An O atom (bonded to 1 In, 1 Ga and 1 Zn; 3.70 Å from the defect) at interstitial H (charge -1; as a hydroxyl; nearest metals Ga at 2.3 Å, Ga at 2.4 Å, Zn at 2.4 Å, In at 2.6 Å and Zn at 2.7 Å) in amorphous InGaZnO₄ was studied in LAK on r2SCAN geometries (remark: such values missed their lab check; a learned potential made the glass; it may ionize in a larger cell; metals trap two of the electrons, and in HSE06 such forms are almost never as stable as charge +1; includes a lasting rearrangement of the glass), where its quadrupole coupling C_Q of ¹⁷O equals 4.02 MHz.